First-principles data

- (-111) facet of monoclinic HfO2 bearing 2.3 terminal and 2.3 bridging hydroxyl (OH) groups per square nanometer, reaction MoO2Cl2 → MoO2Cl* + Cl* at a full inhibitor layer of (dimethylamino)trimethylsilane (bound by SiMe3(NMe2) + H* → SiC3H9* + C2H7N; 3.1 per nm²), 1.31 nm² cell: ωB97M-V//r²SCAN+rVV10 (remark: not checked against measurements; the top may be a constrained point on the way into the layer; the top of the way in, as none of the reaction's own was located) saddle-point energy relative to the isolated reactants 0.27 eV
- clean Cu(111) surface, reaction [C4H9S]* + Ta(NtBu)(NMe2)3 → NMe2* + [C4H9S]Ta(NtBu)(NMe2)2 (Ta(NtBu)(NMe2)3 = (tert-butylimido)tris(dimethylamido)tantalum) at a full inhibitor layer of butanethiol (bound by BuSH → C4H9S* + ½ H2; 6.1 per nm²), 1.48 nm² cell: r²SCAN+rVV10 (remark: not checked against measurements; a surface atom is drawn up, over an unknown barrier; an inhibitor lifts off the surface, over an unknown barrier; from a constrained structure, not a true saddle) saddle-point energy relative to the isolated reactants 3.00 eV, ETS − EIS, with the adsorbed state as initial state (IS) 3.56 eV
- clean W(110) surface, reaction MoOCl4 → MoOCl3* + Cl* at a full inhibitor layer of butanethiol (bound by BuSH → C4H9S* + ½ H2; 6.1 per nm²), 1.48 nm² cell: rev-vdW-DF2//r²SCAN+rVV10 (remark: not checked against measurements; the inhibitors move aside, over an unknown barrier; the top may be a constrained point on the way into the layer) saddle-point energy relative to the isolated reactants 1.19 eV
- clean Ru(0001) surface, reaction HfCl4 → HfCl3* + Cl* at a full inhibitor layer of 1-octanethiol (bound by OctSH → C8H17S* + ½ H2; 5.7 per nm²), 1.57 nm² cell: rev-vdW-DF2//r²SCAN+rVV10 (remark: not checked against measurements; the top may be a constrained point on the way into the layer) saddle-point energy relative to the isolated reactants 3.20 eV, ΔETS = ETS(with inhibitor) − ETS(without inhibitor), best site on each surface 5.53 eV
- Mo(110), with half a layer of O in threefold hollows (2×1), reaction Hf(NMe2)4 → C8H23HfN4* + H* (by C-H scission, on the surface's metal atoms; Hf(NMe2)4 = tetrakis(dimethylamido)hafnium) at a full inhibitor layer of butanethiol (bound by BuSH → C4H9S* + ½ H2; 5.0 per nm²), less one molecule per cell,, 1.82 nm² cell: optB88-vdW//r²SCAN+rVV10 (remark: not checked against measurements; an unconfirmed saddle; the inhibitors move aside, over an unknown barrier; the reference layer relaxed to a lower form) saddle-point energy relative to the isolated reactants 0.60 eV, ETS − EIS, with the adsorbed state as initial state (IS) 1.54 eV, ΔETS = ETS(with inhibitor) − ETS(without inhibitor), best site on each surface 2.83 eV
- clean TiN(100) surface, reaction Mo(CO)6 → Mo(CO)5* + CO* at a full inhibitor layer of pivalic acid (bound by tBuCOOH → C5H9O2* + ½ H2; 3.9 per nm²), less one molecule per cell,, 1.78 nm² cell: optB88-vdW//r²SCAN+rVV10 (remark: not checked against measurements) saddle-point energy relative to the isolated reactants 2.32 eV, ΔETS = ETS(with inhibitor) − ETS(without inhibitor), best site on each surface 3.14 eV
- amorphous SiO2 surface with an OH density of 4.1 nm⁻², reaction O-[C10H23Si]* + HfCl4 → O-HfCl3* + [C10H23Si]Cl at a full inhibitor layer of (dimethylamino)dimethyl(octyl)silane (bound by SiMe2(nOct)(NMe2) + H* → SiC10H23* + C2H7N; 2.8 per nm²), less one molecule per cell,, 1.45 nm² cell: rev-vdW-DF2//r²SCAN+rVV10 (remark: not checked against measurements; an unconfirmed saddle; one patch of a glass that a learned potential made; the reference layer relaxed to a lower form; the slab has a lower form) saddle-point energy relative to the isolated reactants 1.34 eV, ETS − EIS, with the adsorbed state as initial state (IS) 2.07 eV